DFT results

| formula | symmetry | system | method | remark | overall reaction energy per atom removed [eV] |
|---|---|---|---|---|---|
| LiF (bulk) | Fm-3m | etch reaction LiF(s) + THF(g) → LiF(THF)(g) | ωB97M-V//r2SCAN+rVV10 | only r2SCAN+rVV10 has a lab check's verdict | 2.04 |
| 6-fold site of α-AlF$_3$(01-12) | - | reaction Al* + 3 F* + Hacnac(g) → Al vacancy + AlF2(acnac)(g) + HF(g) (acnac = 4-iminopent-2-en-2-olate) at a top Al atom (originally bonded to 6 F), 1.92 nm² cell | ωB97M-V//r2SCAN+rVV10 | r2SCAN+rVV10 missed its lab check on which materials etch | 4.45 |
| surface-fluorinated monoclinic ZrO$_2$(-111) (F coverage: 18.0 atoms/nm²) | - | reaction Zr* + 4 F* + 2 HCOOH(g) → Zr vacancy + ZrF2(HCOO)2(g) + 2 HF(g) at a top Zr atom (originally bonded to 6 F; already out on the surface, 6.4 Å from its lattice site), in a rebuilt form of the surface, 1.33 nm² cell | HSE06-D3(BJ)//r2SCAN+rVV10 | r2SCAN+rVV10 missed its lab check on which materials etch; the surface has many rebuilt forms, and lower ones may exist; the surface is metastable, as it has a lower form | 2.89 |
| β-ZrF$_4$(100) with one extra ZrF$_4$ unit | - | reaction Zr* + 4 F* + NMe3(g) → ZrF4(NMe3)(g) at the added Zr atom (originally bonded to 6 F), 1.54 nm² cell | HSE06-D3(BJ)//r2SCAN+rVV10 | not checked against measurements | 0.52 |
| ZnF$_2$(110) surface | - | reaction Zn* + 2 F* + Hdmae(g) → Zn vacancy + ZnF(dmae)(g) + HF(g) (dmae = 2-dimethylaminoethoxide) at a top Zn atom (originally bonded to 5 F), 1.65 nm² cell | r2SCAN+rVV10 | this method missed its lab check on which materials etch | 3.67 |
| Al$_2$O$_3$ (bulk) | R-3c | etch reaction 1/2 Al2O3(s) + 3 HCl(g) + 2 NMe3(g) → AlCl3(NMe3)2(g) + 1.5 H2O(g) | r2SCAN+rVV10 | - | -1.18 |
| LaCl$_3$ (bulk) | P63/m | etch reaction LaCl3(s) + 2 Htfac(g) → LaCl(tfac)2(g) + 2 HCl(g) (tfac = trifluoroacetylacetonate) | rev-vdW-DF2//r2SCAN+rVV10 | only r2SCAN+rVV10 has a lab check's verdict | 2.34 |
| CuCl (bulk) | F-43m | etch reaction CuCl(s) + CH3CN(g) → CuCl(CH3CN)(g) | HSE06-D3(BJ)//r2SCAN+rVV10 | only r2SCAN+rVV10 has a lab check's verdict | 0.75 |